Ni₂Zn₃ intermetallic (space group I4/mmm, tetragonal) | phonons alone in PBEsol, at 300 K | electron λ_mfp(300 K): 18.8 nm
hafnium arsenide HfAs (space group P6₃/mmc, hexagonal) | DFT-PBEsol | ρ_calc: 10.70 g/cm3 | total DOS at the Fermi energy: 0.54 per eV per atom
CaB2O4 (space group Pbcn), compare: structure | DFT (LDA) | computed LDA band gap: 5.38 eV
magnesium iridium silicide Mg₂Ir₃Si (space group P6₃/mmc, hexagonal) | DFT-r2SCAN | V/N: 15.3 Å3/atom
Os₂Pd₂Be₃ intermetallic (space group I4/mmm, tetragonal) | DFT-r2SCAN | ρ_calc: 12.83 g/cm3 | cohesive energy (E_coh): 5.50 eV/atom | total DOS at the Fermi energy: 0.35 per eV per atom
Y2NiGa3 (space group P3m1) | DFT-r2SCAN | energy width of the hyperbolic regime: 0.00 eV | chroma √(a*² + b*²): 9 | color coordinate L*: 80 | a*: 0.00 | b*: 9 | minimum principal-axis plasma energy ħω_p,min: 2.75 eV
scandium molybdenum oxide Sc₂MoO₆ (space group P3̄1m, trigonal) | r²SCAN+rVV10 | computed Kane energy at the minimum direct band gap: 0.84 eV
LiSi8 (space group P-6m2) | DFT-r2SCAN | ω_max(Γ) without LO-TO splitting: 491 cm^-1 | lowest optical phonon frequency: 99 cm^-1 | root mean square phonon frequency ω_rms: 332 cm^-1
strontium zinc oxide (space group P4/mmm, tetragonal) | DFT-HSE06 | ΔEf: -1.98 eV/atom
NaCdO(OH) (space group Cmcm, orthorhombic) | r²SCAN+rVV10 | VB1–VB2 splitting at the VBM: 0.03 eV | smallest splitting between the lowest and next conduction bands near the conduction band minimum: 2.21 eV | minimum VB1–VB2 splitting over states near the VBM: 0.00 eV | electron effective mass averaged in the layer plane: 0.24 m_e
TaOBr₂ (space group Pmmn, orthorhombic) | DFT-HSE06 | computed direct gap Eg^dir: 1.96 eV
potassium tin arsenide K₂SnAs₂ (space group Ibam, orthorhombic), temperature: 300 | Boltzmann equation in r²SCAN+rVV10 | directionally averaged lattice thermal conductivity κL at room temperature from the r2SCAN phonon BTE: 0.84 W/(m K) | lattice thermal conductivity along the least conductive direction at room temperature (BTE, r2SCAN): 0.58 W/(m K) | max/min LTC anisotropy at room temperature (DFT-r2SCAN + BTE): 2.02 | r2SCAN+vdW average phonon linewidth-to-frequency ratio at room temperature: 5.4 % | wave-like tunneling fraction of the lattice thermal conductivity at room temperature from r2SCAN with van der Waals corrections: 14 %
CdI2-type silicon disulfide | a calculation of masses (PBEsol's bands fitted to HSE06's, without spin-orbit coupling) | assured conduction-band density of states effective mass at the HSE06 level: 2.39 m_e
LaAu₂In₂ intermetallic (space group I4/mmm, tetragonal) | DFT-r2SCAN | ω_max(Γ) without LO-TO splitting: 152 cm^-1 | lowest optical phonon frequency: 40 cm^-1 | ν(La) for oscillation in unison with its own images: 70 cm^-1
MgTi2B2O2 (space group R-3m) | DFT-r2SCAN | ρ_calc: 4.53 g/cm3 | E_hull (compound itself excluded from the hull): 46 meV per atom | cohesive energy (E_coh): 6.25 eV/atom | total DOS at the Fermi energy: 0.23 per eV per atom
Li₂B₃N₃Br₂ (space group P321, trigonal) | rev-vdW-DF2 | ρ_calc: 2.53 g/cm3 | E_hull (compound itself excluded from the hull): 29 meV per atom
β-nickel hydride | DFT-r2SCAN | net magnetization: 0.00 Bohr magnetons per atom
silver cobalt scandium oxide Ag₄CoScO₄ (space group P2/m, monoclinic) | DFT-r2SCAN | ρ_calc: 7.94 g/cm3 | E_hull (compound itself excluded from the hull): 106 meV per atom | cohesive energy (E_coh): 4.45 eV/atom | total DOS at the Fermi energy: 0.10 per eV per atom
barium bismuth arsenide Ba₂BiAs₂ (space group Immm, orthorhombic) | PBE+D3 | net magnetization: 0.00 Bohr magnetons per atom
cubic double perovskite Ba₂CaMoO₆ | r²SCAN+rVV10 with independent particles and HSE06's gap, at long wavelengths | Δn(ω→0) in the IPA: 0.000 | static refractive index in the independent-particle approximation: 2.15
AgRhS2 (space group Fd-3m) | DFT-r2SCAN | ρ_calc: 6.75 g/cm3 | E_hull (compound itself excluded from the hull): 121 meV per atom | cohesive energy (E_coh): 3.90 eV/atom
antimony selenoiodide (space group C2/m, monoclinic) | r²SCAN+rVV10 | net magnetization: 0.00 Bohr magnetons per atom
Ba(OCN)I (space group Pnma, orthorhombic) | DFT-HSE06 | computed direct gap Eg^dir: 5.64 eV | computed band gap including spin-orbit coupling: 5.33 eV
BaCoIO₆ (space group P312, trigonal) | r²SCAN, for one domain at 0 K | absolute value of the piezoelectric charge constant d33 along the c axis: 0.0 pC/N